DFT results

PtSeTe(11-20) surface (P3m1, no. 156), 5.9 Å film by DFT-PBE → surface energy 0.67 J/m²
ReP3 (Pnma), (001) surface, 5.2 Å film by DFT-PBE → work function 5.08 eV
Cs2P3 (Fmmm), Sr substituting for Cs (10-fold site), 25% Sr by PBE+D4 (remark: doubtful: the moment doesn't fit the electron count, so bands are partly filled on this k-mesh) → net spin moment of the cell 0.828 μB, largest spin moment on one atom 0.154 μB
GeSiTh2, slab cut parallel to the (010) plane, about 12 Å thick (on the ordered crystal's own axes), with Lu for the outermost Th by DFT-r2SCAN → work function 3.69 eV
O4TaW (P-421m, no. 113), Va(O)^0 center (next to 2 Ta and 1 W), 24-atom cell, from the pure elements by DFT-r2SCAN → formation energy 6.18 eV
NbS6W2 (Cm, no. 8), isolated sheet, 1 layer by DFT (LDA) → work function 6.04 eV
Th3Y (Pm-3m, no. 221) by MACE-MPA-0 (machine-learned potential) → volume 32.3 Å³ per atom
HfO4W (Cmmm, no. 65), vanadium replacing W, 1 in 4 by DFT-PBEsol → substitution energy -2.28 eV
In3P2As (P-3m1), Se substituting for P, 1 in 8 by DFT (LDA) → density of states within about 0.4 eV of the Fermi level 0.428 states/eV per atom
HfZr (P-6m2), neutral Hf vacancy, 36-atom cell, Hf-rich by DFT-PBE → formation energy 2.20 eV
TaNbC2 (P4/mmm), neutral Ta-on-Nb antisite, 32-atom cell, from the pure elements by DFT-PBEsol → formation energy -0.12 eV
Au6Mo3Pt6W (I4mm, no. 107) by DFT-PBE → magnetic moment 0.48 μB per atom
Co3Mn (P4/mmm, no. 123) by PET-OMat-S (machine-learned potential) → shear modulus (Hill average) 74.18 GPa, Young's modulus (Hill average) 190.8 GPa, elastic constant C11 194.6 GPa, elastic constant C12 128.6 GPa, elastic constant C13 125.1 GPa, elastic constant C33 189.7 GPa
Al4NiZn(100) surface (I422, no. 97), 15.1 Å film by DFT-PBEsol → work function 4.33 eV
MnNb(010) surface (Cmmm, no. 65), 8.9 Å film by DFT-PBEsol → magnetic moment 0.30 μB per atom
AsFe3Pt3Sb2 (P-6, no. 174) by DFT-PBE → magnetic moment 0.89 μB per atom
InSb3Se3Te3 (Pm, no. 6), isolated sheet, 1 layer by PBE+D3(BJ) (remark: doubtful) → electron affinity 4.76 eV
L10 FeNi(110) surface, 7.0 Å film by DFT-PBEsol (remark: doubtful) → spin polarisation near the Fermi level -64.92 %
CHf2N3Zr2 (I4/mmm, no. 139) by DFT-PBEsol → formation energy -1.76 eV per atom
BaGaIn2NaP4 (P-42m, no. 111) by PET-MAD-S 1.6 (machine-learned potential) → formation energy -0.34 eV per atom
B2NP (P-4m2, no. 115) by PW91 → calculated widest gap near the Fermi level 0.559 eV, calculated gap between filled and empty levels 0.559 eV
BaCa2F6 (P-3m1, no. 164) by SevenNet-l3i5 (machine-learned potential) → lowest optical phonon at the zone centre (negative if imaginary) 77.81 cm⁻¹
D03 CoFe3 by PET-OMat-S (machine-learned potential) → energy of mixing from Fe and Co in the Im-3m structure -60.79 meV/atom
Al2As5Ga2In (Imm2, no. 44), Va(Al)^0 center (site 2 of 2), 30-atom cell by revTPSS → net spin moment of the cell 0.981 μB, largest spin moment on one atom 0.118 μB